When LiTl₃Cl₆ (Fm3̄m, No. 225) is calculated with rev-vdW-DF2, the density is 5.25 g/cm³ and the energy above competing phases is 17 meV/atom.
We ran PBEsol on LiCuFe₂Te₂Se₂ (P222₁, No. 17) and found that its density is 5.34 g/cm³ and its states at Fermi level is 0.24 per eV per atom.